First-principles data

MgZn<sub>2</sub>O<sub>3</sub> (space group Cm), -0.8% equibiaxial strain in (001) by DFT (LDA) => lattice constant a 16.55 Å, lattice constant b 3.196 Å, lattice constant c 5.160 Å, density 4.942 g/cm³, mean distance to the nearest neighbour 1.943 Å, shortest distance from O to its first shell of neighbours 1.932 Å
Sb<sub>4</sub>As<sub>3</sub>I<sub>3</sub> (space group C2/m), -2% equibiaxial strain in (001) by PBE+D3(BJ) => lattice constant a 20.84 Å, lattice constant b 3.942 Å, lattice constant c 7.109 Å, density 6.214 g/cm³, mean distance to the nearest neighbour 2.797 Å, shortest distance from Sb to its first shell of neighbours 2.779 Å
TiTaNb5N7 (space group I4mm), at 8 GPa by DFT-PBE => lattice constant a 3.068 Å, lattice constant c 30.88 Å, density 9.045 g/cm³, mean distance to the nearest neighbour 2.151 Å, shortest distance from Ti to its first shell of neighbours 2.047 Å, longest distance from Ti to its first shell of neighbours 2.169 Å
Au<sub>4</sub>Ag (space group C2/m) by DFT-PBEsol => lattice constant a 9.533 Å, lattice constant b 2.887 Å, lattice constant c 7.047 Å, density 17.60 g/cm³, mean distance to the nearest neighbour 2.864 Å, β of the conventional cell 119.4 °
alpha-quartz SiO<sub>2</sub> by DFT-PBEsol => lattice constant a 4.958 Å, lattice constant c 5.453 Å, density 2.578 g/cm³, mean distance to the nearest neighbour 1.621 Å, shortest distance from O to its first shell of neighbours 1.621 Å, longest distance from O to its first shell of neighbours 1.625 Å [measured: a = 4.913, c = 5.405 Å (α-quartz), density = 2.65 g/cm³ (β-quartz (low-temperature form, trigonal), 293 K)]
tetragonal PbTiO3 (space group P4mm) by DFT-PBEsol => lattice constant a 3.875 Å, density 7.997 g/cm³, mean distance to the nearest neighbour 1.999 Å, shortest distance from Pb to its first shell of neighbours 2.509 Å, longest distance from Pb to its first shell of neighbours 2.782 Å [measured: a = 3.902, c = 4.147 Å (tetragonal), density = 7.9 g/cm³ (single crystal)]
CrMo<sub>3</sub>O<sub>12</sub> (space group Pm), +1% [010] uniaxial strain by rVV10 => lattice constant a 3.985 Å, lattice constant b 3.685 Å, lattice constant c 13.80 Å, density 4.357 g/cm³, mean distance to the nearest neighbour 1.750 Å, longest distance from O to its first shell of neighbours 1.956 Å
Bi<sub>2</sub>Sr<sub>2</sub>MgCu<sub>2</sub>O<sub>8</sub> (space group I4/mmm), at 1.5 gigapascals by PBE+D3(BJ) => lattice constant a 3.683 Å, lattice constant c 30.12 Å, density 7.094 g/cm³, mean distance to the nearest neighbour 2.138 Å, shortest distance from Cu to its first shell of neighbours 1.842 Å, longest distance from Cu to its first shell of neighbours 1.842 Å